Computed values

NiCoRuSi₆ (100) (Imm2, #44), 5.7 Å thick by PBE → DOS near EF (about ±0.2 eV) 0.398 states/eV per atom